Simulation summary

When α-cristobalite SiO$_2$ is calculated with SevenNet-l3i5 (machine-learned potential), the total energy with respect to the C2/c structure is -1.86 meV atom⁻¹.
When Ta$_2$O$_5$ [Cmmm] is calculated with SCAN (remark: doubtful: it includes the strain energy of another functional's geometry), the total energy with respect to the C2/c structure is 19.49 meV atom⁻¹.
When SbO2 [Pna21] is calculated with MACE-MPA-0 (machine-learned potential), the total energy with respect to the C2/c structure is -2.87 meV atom⁻¹.